DFT results

HSE06 run on alpha-quartz GeO2 (P3121), hafnium–silicon complex (Hf(Ge)–Si(Ge)), charge +1, spin 1/2, about C1 symmetry, nucleus: Ge with 4 O at 1.73 to 1.74 Å, 4.4 Å from the atom with the most spin (remark: HSE06, which gave the structure, may spread the hole too far) finished: quadrupole coupling eQVzz/h of ⁷³Ge = 10.1 MHz, field-gradient asymmetry η = 0.85, net spin on the atom (in its Voronoi cell) = -0.001 electrons, net p spin on the atom (in its PAW sphere) = -0.001 electrons, net d spin on the atom (in its PAW sphere) = 0.001 electrons
PBEsol on HSE06 geometries run on wurtzite AlN (P63mc), Ge on Al's site next to Ge on Al's site, charge +1, spin 1/2, about Cs symmetry, nucleus: Ge with 4 N at 1.94 to 2.20 Å, part of the defect and with the most spin (remark: this charge is never the stable one) finished: quadrupole coupling eQVzz/h of ⁷³Ge = 8.55 MHz, net spin on the atom (in its Voronoi cell) = 0.260 electrons
r²SCAN on HSE06 geometries run on sapphire (Al2O3), chlorine–germanium complex (Cl(O)–Ge(Al)), charge +1, spin 1/2, about C1 symmetry, nucleus: Ge with 5 O at 1.83 to 2.21 Å and 1 Cl at 2.38 Å, part of the defect and with the most spin (remark: this charge is never the stable one) finished: quadrupole coupling eQVzz/h of ⁷³Ge = 34.7 MHz, net spin on the atom (in its Voronoi cell) = 0.387 electrons